Sn2AlGaCa3 (No. 44) by r²SCAN => elastic constant C44 18.6 GPa, elastic constant C55 33.4 GPa, elastic constant C66 32.3 GPa
In2Mn3F8 (No. 12) by r2SCAN+U+rVV10 => hole effective mass m_h* at 19° from [100] 2.4 m_e, effective mass of holes at 19° to the ab-plane normal 4.8 m_e, hole effective mass along [010] 6.9 m_e
AlAgAu2 (No. 44) by r²SCAN => bare plasma frequency ω_pl 6.53 eV, rms band velocity at the Fermi level 11.0 ×10⁵ m/s, ρ·λ 13.3 ×10⁻¹⁶ Ω m², min. plasma freq. 5.41 eV, largest principal plasma frequency 7.16 eV, electrical resistivity times electron mean free path (ρ·λ) for transport along the best axis 11.4 ×10⁻¹⁶ Ω m²
Ba3Sc2(PO4)4 (P21/c) by r²SCAN => shear modulus 39.4 GPa, tensile modulus 96.2 GPa, Poisson's ratio σ 0.22, volumetric mass density 4.11 g/cm³, bulk modulus (K) 53.4 GPa, universal elastic anisotropy index 1.3